Compound & Space group & System & Theory & Remark & γ_surf [J/m^2] & experimental value \\
\hline
(010)-oriented Si2CGe surface & No. 8 & 8.6-Å-thick slab & MACE-MPA-0 (machine-learned potential) & - & 1.09 & - \\
(11-20)-oriented WVCN surface & No. 160 & 7.6-Å-thick slab & DFT-PBEsol & doubtful: it includes the strain energy of another functional's geometry & 2.63 & - \\
alpha-quartz SiO2 & P3221 & (0001) surface, 10.9 Å film & DFT-PBEsol & - & 2.38 & SiO2 (quartz, P3121): mean surface energy = 0.78 J/m² (powder) \\
(010)-oriented MoPt2-type Pt2V surface & No. 71 & 3.8-Å-thick slab & PET-OMat-S (machine-learned potential) & - & 2.41 & - \\